Simulation summary

Q: What does rev-vdW-DF2 give for LiFeI4 [C2/m]?
A: The average DOS within approximately ±0.2 eV of the Fermi level is 0.963 states/eV per atom, the spin polarisation in the vicinity of the Fermi level is -17.56 % and the largest local magnetic moment (spin contribution) is 3.385 μ_B.

Q: What does LDA give for the L12 Co$_{3}$Ta (111) surface (8.3 Å film)?
A: The work function φ is 5.18 eV.